Simulation summary

vdW-DF3-opt1 predicts that the (100) surface of LaY2Sc2 (space group P4/mbm) (9.1 Å film) has a DOS within ~0.2 eV of EF of 1.986 states/eV per atom.
r2SCAN meta-GGA gives the (100) facet of BaMg2PtAu (space group I4mm) (6.6-Å-thick slab) (remark: doubtful) a DOS within ~0.2 eV of EF of 0.284 states/eV per atom.
GGA-PBEsol predicts that the (110) facet of V4Co5 (space group I4/mmm) (10.7-Å-thick slab) has a DOS within ~0.2 eV of EF of 1.260 states/eV per atom.
HSE06 hybrid DFT gives a (100)-oriented slab of CaY2Zn2 (slab thickness of about 12 Å, indexed in the ordered cell, Y atoms nearest the surface replaced with Sc) a DOS within ~0.2 eV of EF of 0.779 states/eV per atom.